{"compound": "orthorhombic Sr2Zn3Sn", "space_group": "Fmmm", "method": "DFT-r2SCAN", "bulk modulus B [GPa]": 39}
{"compound": "Ti2RhZn", "space_group": "P4/mmm", "method": "DFT-r2SCAN", "reflectance dip wavelength [nm]": 400, "reflectivity at the bottom of the spectral dip [%]": 42}